DFT results

[DFT (PBEsol)] Cu, film, in (110) orientation,, t ≈ 10 Å, outermost Cu atoms replaced with Ni: work function Φ = 4.65 eV
[DFT (PBE)] MgPd, (110) film, about 9 Å thick, with Ca for the outermost Mg: work function Φ = 2.86 eV
[DFT (PBE)] NbTi2N3 (001) surface (space group Immm), film 4.5 angstroms in thickness: work function Φ = 3.36 eV
[optB88-vdW] PTaC2, Sb substituting for P (4-fold site) in a sheet, 1 in 8 (remark: doubtful): work function Φ = 5.60 eV
[PBE+D3(BJ)] SnGeSe4 (space group P2/m), sheet, 2 layers (remark: doubtful): work function Φ = 5.67 eV
[DFT (PBEsol)] H2FeO2, sheet (remark: doubtful: two programs disagree under PBEsol): work function Φ = 1.57 eV
[DFT (PBEsol)] V2CO (11-20) surface (space group R-3m), film 7.3 angstroms in thickness: work function Φ = 4.02 eV
[DFT (PBEsol)] MnP-type NiSi (110) surface, film 8.4 angstroms in thickness: work function Φ = 4.68 eV [observed: NiSi (Pnma): work function = 4.82 eV]
[DFT (PBEsol)] ordered AlAs0.5Sb0.5 (11-20) surface (space group R3m), film 6.3 angstroms in thickness (remark: doubtful): work function Φ = 5.08 eV
[DFT (PBE)] 4H-Ag (space group P63/mmc), (0001) surface, 16.5 Å film: work function Φ = 4.29 eV [observed: Ag (Fm-3m): work function = 4.52 eV]
[DFT (PBEsol)] FeCo (100) surface (space group Cmmm), film 8.3 angstroms in thickness: work function Φ = 4.23 eV
[DFT (PBE)] ordered TiGe0.5Si1.5 (100) surface (space group C2), film 6.4 angstroms in thickness: work function Φ = 4.22 eV
[DFT (PBEsol)] TaMo3N4 (space group P-3m1), (10-10) surface, 4.9 Å film: work function Φ = 4.40 eV
[DFT (PBEsol)] Fe3Ni2 (space group C2/m), (100) surface, 17.0 Å film: work function Φ = 4.72 eV
[PBEsol+SOC] ordered InP0.5Sb0.5 (11-20) surface (space group R-3m), film 7.9 angstroms in thickness: work function Φ = 4.56 eV
[DFT (PBEsol)] ε-TaN (10-10) surface (space group P-62m), film 7.5 angstroms in thickness: work function Φ = 4.36 eV [observed: TaN (phase not stated): work function = 4.3 eV (film, approximate, gate metal)]
[DFT-LDA] SnSTe (space group P3m1), isolated sheet, 2-layer: work function Φ = 5.66 eV
[DFT (PBEsol)] ZnMn2S3 (001) surface (space group Immm), film 10.7 angstroms in thickness (remark: not the ground state): work function Φ = 4.33 eV
[RPBE] Al5Cu, film, in (001) orientation,, approximately 13 Å thick, {111} in cubic notation, with platinum replacing the outermost aluminum: work function Φ = 4.38 eV
[DFT (PBEsol)] B27 TiSi (001) surface, film 7.4 angstroms in thickness: work function Φ = 4.12 eV
[DFT (PBE)] PtTe (space group R-3m), isolated sheet, number of layers: 1: work function Φ = 4.51 eV
[DFT-LDA] WGeSi (100) surface (space group Cmcm), film 4.6 angstroms in thickness: work function Φ = 4.76 eV
[DFT-LDA] MoPI (space group P6_3mc), isolated sheet, 5-layer (remark: doubtful): work function Φ = 5.44 eV
[DFT-LDA] alpha-Cr (001) surface, film 7.0 angstroms in thickness (remark: doubtful): work function Φ = 3.98 eV [observed: Cr (Im-3m): work function = 4.51 eV (mean of literature values)]